First-principles data

[DFT-PBEsol] T2-V5B2Si, +1% biaxial strain in the (001) plane: density of states within about 0.4 eV of the Fermi level = 0.493 states/eV per atom, energy relative to the unstrained cell = 3.525 meV/atom, mean in-plane stress, positive in tension = 5.162 GPa
[WC] SnWO5 (Pm, monoclinic), at 10 GPa: calculated smallest direct gap = 0.781 eV
[DFT-PBE] rock-salt HgO (Fm-3m): energy relative to the zinc blende structure = 46.61 meV/atom
[PBEsol+SOC] CaCdZn2O4 (Amm2, orthorhombic), +3% biaxial strain in the (010) plane, other dimensions held: mean electron mass = 0.19 electron masses
[DFT-r2SCAN] WNbS2Se2 (P-6m2, hexagonal): density of states within about 0.2 eV of the Fermi level = 0.433 states/eV per atom
[HSE06@PBE] CdHg2Te3 (C2, monoclinic), -1.5% uniaxial strain along [100]: calculated smallest direct gap = 1.432 eV
[PBE+U] Cs2RbMn2F7 (I4/mmm, tetragonal): volume = 19 Å³ per atom
[DFT-PBE] Te-I, -1% biaxial strain in the (0001) plane: lowest optical phonon at the zone centre (negative if imaginary) = 81.60 cm⁻¹
[DFT (LDA)] WMoS2Se2 (P-6m2, hexagonal) (remark: doubtful: it includes the strain energy of another functional's geometry): energy of formation = -0.9 eV per atom
[DFT-PBEsol] Si5C4Ge (I-4, tetragonal), +1% biaxial strain in the (001) plane: calculated smallest direct gap = 1.092 eV
[EAM (force field)] Fe3Co3Pt2 (Pmmm, orthorhombic): bulk modulus = 177 GPa
[rev-vdW-DF2] hexagonal BN, -1.5% biaxial strain in the (0001) plane: energy relative to the unstrained cell = 14.39 meV/atom, mean in-plane stress, positive in tension = -17.51 GPa